DFT results

amorphous In-Zn oxide (In:Zn = 5:1), O atom (bonded to 3 In at 2.05 to 2.21 Å), defect-free, quenched sample 7 by r2SCAN with semicore states (remark: such values missed their lab check; a learned potential made the glass) → ¹⁷O quadrupole coupling constant (C_Q) 3.30 MHz